When a pair made of a P-for-Si substitution and an interstitial F atom in zinc-blende Si0.5Ge0.5 (an ordered alloy, charge 0) is calculated with r2SCAN meta-GGA (remark: such values missed their lab check; one k-point can split like atoms by about 0.3 eV), the initial-state Ge 2p BE shift vs. pristine bulk (one atom, 2.3 Å from defect center) is 0.28 eV, the initial-state Ge 2p BE shift vs. the perfect crystal (avg. of 2 atoms, 2.4 Å from defect center) is 0.51 eV, the initial-state Si 2p BE shift vs. pristine bulk (one atom, 2.7 Å from defect center) is 0.27 eV, the initial-state Si 2p BE shift vs. the perfect crystal (avg. of 2 atoms, 3.1 Å from defect center) is 0.01 eV, the initial-state Ge 2p BE shift vs. pristine bulk (2-atom average, 3.7 Å from defect center, 3rd highest value of 3 site types there) is -0.29 eV and the germanium 2p initial-state chemical shift in binding energy, referenced to the perfect lattice, for the atom with the 2nd highest value among 3 distinct kinds lying 3.7 Å from the centre of the defect is -0.08 eV.
When a pair made of a substitutional Si dopant and an interstitial H atom in diamond-cubic Ge (at the measured lattice, charge -1) is calculated with r2SCAN meta-GGA (remark: such values missed their lab check; one k-point can split like atoms by about 0.3 eV), the initial-state Ge 2p BE shift vs. the perfect crystal (avg. of 3 atoms, 2.4 Å from defect center) is -0.47 eV, the initial-state Ge 2p BE shift vs. the perfect crystal (avg. of 3 atoms, 3.0 Å from defect center) is -0.26 eV, the initial-state Ge 2p BE shift vs. pristine bulk (one atom, 3.4 Å from defect center) is -0.56 eV, the initial-state Ge 2p BE shift vs. the perfect crystal (avg. of 3 atoms, 3.6 Å from defect center) is -0.18 eV, the initial-state Ge 2p BE shift vs. the perfect crystal (avg. of 4 atoms, 4.2 Å from defect center) is -0.20 eV and the initial-state Ge 2p BE shift vs. the perfect crystal (avg. of 3 atoms, 5.0 Å from defect center) is -0.27 eV.